Computed values

Task: estimate the HISS result for O vacancy with 2 added H atoms near the amorphous SiO₂/amorphous InGaZnO₄ interface (in the amorphous InGaZnO₄, 0.8 Å away from interface 1) (remark: one site in one model; a metastable level in HSE06; the passivant doesn't stay bonded at the defect; the same calculation in HSE06 missed its lab check).
Answer: (+3/+2) charge transition level above the a-InGaZnO₄ VBM 1.48 eV

Task: estimate the DFT-HSE06 result for an O vacancy near the interface of amorphous Al2O3 on amorphous InGaZnO4 (5.1 Å into the amorphous Al2O3 from interface 1, at a site bonded to 4 Al) (remark: one site in one model; one charge is only metastable; a nearby site is lower; a lower state of another sort isn't counted; a lower structure may be missing; this method missed its lab check).
Answer: (+2/+1) charge transition level above the a-InGaZnO₄ VBM 3.60 eV, CTL (+2/+1) depth below the a-InGaZnO₄ CBM -0.97 eV, (+2/+1) charge transition level above the a-Al₂O₃ VBM 3.39 eV, CTL (+2/+1) depth below the a-Al₂O₃ CBM 2.05 eV, (+2/0) charge transition level above the a-InGaZnO₄ VBM 3.46 eV and CTL (+2/0) depth below the a-InGaZnO₄ CBM -0.84 eV